Computed values

Compound, Case, Method, Remark, Result
non-crystalline In–Ga–Zn oxide with [In]:[Ga]:[Zn] = 3:1:2, "O atom (bonded to 1 In, 1 Ga and 2 Zn at 1.85 to 2.43 Å), pristine, quenched model 3", r2SCAN with semicore states, such values missed their lab check; a learned potential made the glass, ¹⁷O quadrupolar coupling constant C_Q -3.80 MHz
InGaZnO4 quenched into the amorphous state at 3 K ps⁻¹, "O atom (bonded to 1 In, 1 Ga and 2 Zn; 3.78 Å from the defect) at an O vacancy holding one H (charge -1; as H on metal; the missing O was bonded to 1 In, 1 Ga and 2 Zn; nearest metals Ga at 1.7 Å, Zn at 1.9 Å, In at 2.4 Å, Zn at 2.5 Å and Ga at 3.5 Å)", HSE06 on r2SCAN geometries, "such values missed their lab check; a learned potential made the glass; it may ionize in a larger cell; metals trap two of the electrons, and in HSE06 such forms are almost never as stable as charge +1", ¹⁷O quadrupolar coupling constant C_Q 2.52 MHz
non-crystalline In–Ga–Zn oxide with [In]:[Ga]:[Zn] = 10:1:1, "O atom (bonded to 3 In and 1 Zn; 3.54 Å from the defect) at interstitial H (charge +1; as a hydroxyl; nearest metals In at 2.5 Å, In at 2.7 Å, Ga at 2.7 Å, In at 2.8 Å and In at 2.9 Å)", LAK on r2SCAN geometries, such values missed their lab check; a learned potential made the glass; includes a lasting rearrangement of the glass, ¹⁷O quadrupolar coupling constant C_Q -2.17 MHz
non-crystalline In–Ga–Zn oxide with [In]:[Ga]:[Zn] = 3:1:1, "O atom (bonded to 3 In and 1 Ga; to 3 In and 1 Zn without the defect; 3.85 Å from the defect) at an O vacancy holding one H (charge +1; as H on metal; the missing O was bonded to 1 In and 3 Zn; nearest metals Zn at 2.0 Å, Zn at 2.1 Å, Zn at 2.4 Å, In at 2.5 Å and In at 3.0 Å)", LAK on r2SCAN geometries, such values missed their lab check; a learned potential made the glass, ¹⁷O quadrupolar coupling constant C_Q -1.20 MHz
am-In2O3, "O atom (bonded to 4 In; 3.04 Å from the defect) at an O vacancy holding one H (charge +1; as H on metal; the missing O was bonded to 3 In; nearest metals In at 2.3 Å, In at 2.7 Å, In at 2.8 Å, In at 2.8 Å and In at 3.6 Å)", HSE06 on r2SCAN geometries, such values missed their lab check; a learned potential made the glass, ¹⁷O quadrupolar coupling constant C_Q -1.39 MHz
amorphous In-Ga-Zn oxide (In:Ga:Zn = 2:2:1), "O atom (of a hydroxyl; neighbours In at 2.15 Å (which has 5 O), In at 2.22 Å (7 O); H at 0.980 Å; 0.98 Å from the defect) at interstitial H (charge -1; as a hydroxyl; nearest metals Zn at 2.4 Å, In at 2.7 Å, In at 2.8 Å, Ga at 2.9 Å and In at 3.1 Å)", LAK on r2SCAN geometries, "such values missed their lab check; a learned potential made the glass; metals trap two of the electrons, and in HSE06 such forms are almost never as stable as charge +1; the sign means little, as η is near 1", ¹⁷O quadrupolar coupling constant C_Q -5.50 MHz; electric field gradient asymmetry parameter 0.81
amorphous In-Ga-Zn oxide (In:Ga:Zn = 5:1:6), "O atom (bonded to 2 In and 1 Zn; 2.56 Å from the defect) at interstitial H (charge -1; as H on metal; nearest metals In at 2.1 Å, In at 2.2 Å, In at 2.2 Å, In at 2.9 Å and Zn at 2.9 Å)", HSE06 on r2SCAN geometries, such values missed their lab check; a learned potential made the glass; usually not the lowest form at this charge, ¹⁷O quadrupolar coupling constant C_Q 5.59 MHz
non-crystalline In–Ga–Zn oxide with [In]:[Ga]:[Zn] = 1:3:2, "O atom (bonded to 2 Ga and 1 Zn at 1.87 to 1.96 Å), pristine, quenched model 2", HSE06 on r2SCAN geometries, such values missed their lab check; a learned potential made the glass, ¹⁷O quadrupolar coupling constant C_Q 5.54 MHz